## monoclinic double perovskite strontium yttrium niobate
an optimally tuned hybrid (PBE-based) results
tuned SR EXX fraction: 24.7 %
spatial spread of the Wannier orbital on which the hybrid functional is tuned: 1.28 Å²

## PbBi2Nb2O9 (lead bismuth niobate) in I4/mmm, #139
an optimally tuned hybrid (PBE-based) results
tuned SR EXX fraction: 17.5 %
spatial spread of the Wannier orbital on which the hybrid functional is tuned: 2.22 Å²

## sodalite-type Al6Cd4O12Te
an optimally tuned hybrid (PBE-based) results
tuned SR EXX fraction: 39.1 %
spatial spread of the Wannier orbital on which the hybrid functional is tuned: 3.13 Å²

## PbAl2O4 in Ama2
an optimally tuned hybrid (PBE-based) results
tuned SR EXX fraction: 31.3 %
spatial spread of the Wannier orbital on which the hybrid functional is tuned: 1.38 Å²